Computed values

Q: What does DFT (LDA) give for ordered In₀.₅Ga₂.₅BN₄ (R3m)?
A: The calculated lowest direct band-gap energy E_dir is 0.987 eV.

Task: estimate the DFT (PBEsol) result for Al₇Ag (Cmmm) (remark: without LO-TO splitting).
Answer: highest optical phonon frequency at Γ 327 cm^-1

Task: estimate the DFT (LDA) result for Mn₂GeSe₄ (I-42m).
Answer: electron band mass 0.77 mₑ

Task: estimate the hybrid DFT (HSE06) result for Mn₂SrP₂ (P-3m1) (remark: doubtful: it relaxed to a cell whose proportions differ from the given one's by over 8%).
Answer: enthalpy of formation -0.88 eV/atom